Calculations on Ga2K2O7Sb2 [P-3m1, trigonal] with r2SCAN+rVV10 yield a net moment of 0.00 μB/atom. Calculations on HfO4Sn [P21212, orthorhombic] with r2SCAN yield a net moment of 0.00 μB/atom. With r2SCAN+rVV10, we obtain for BrInPb3S3 [R3m, rhombohedral] a net moment of 0.00 μB/atom. With r2SCAN, we obtain for LaRhGeSi [Cmcm] a net moment of 0.00 μB/atom. Calculations on Ga3AlSe4 [P3m1] with rev-vdW-DF2 yield a net moment of 0.00 μB/atom. With r2SCAN, we obtain for LiCu4Al [F-43m] a net moment of 0.00 μB/atom. Calculations on H4MgTa3 [P2/m, monoclinic] with r2SCAN yield a net moment of 0.00 μB/atom. With r2SCAN+rVV10, we obtain for NbPbS2 [P63/mmc, hexagonal] a net moment of 0.00 μB/atom.